{"formula": "Ba4CaTa3O12", "sg": "Im-3m", "case": "C substituting for O (next to 1 Ta), 4.17% C", "xc": "TM", "density of states N(E) averaged over approximately E_F ± 0.4 eV [states/eV per atom]": 0.012}
{"formula": "SnSbAs2", "sg": "#160", "xc": "r²SCAN+rVV10", "density of states N(E) averaged over approximately E_F ± 0.4 eV [states/eV per atom]": 0.399}
{"formula": "Au2Sb", "sg": "#194", "case": "Sn_Sb, substituted fraction x = 1/8", "xc": "r²SCAN+D3(BJ)", "density of states N(E) averaged over approximately E_F ± 0.4 eV [states/eV per atom]": 0.353}
{"formula": "Sr8AsP5", "sg": "#82", "xc": "HSE06", "density of states N(E) averaged over approximately E_F ± 0.4 eV [states/eV per atom]": 0.730}
{"formula": "TiFeCoGa", "sg": "F-43m", "xc": "vdW-DF", "density of states N(E) averaged over approximately E_F ± 0.4 eV [states/eV per atom]": 0.368}
{"formula": "Ti8N3O2", "sg": "#12", "xc": "r2SCAN", "density of states N(E) averaged over approximately E_F ± 0.4 eV [states/eV per atom]": 0.615}
{"formula": "Rh3Cu", "sg": "I4/mmm", "case": "neutral Cu vacancy, 32-atom cell", "xc": "r²SCAN+SOC", "density of states N(E) averaged over approximately E_F ± 0.4 eV [states/eV per atom]": 1.175}
{"formula": "Y4PtZn2Al", "sg": "#166", "case": "Ga_Zn, substituted fraction x = 1/8", "xc": "r²SCAN+SOC", "density of states N(E) averaged over approximately E_F ± 0.4 eV [states/eV per atom]": 0.501}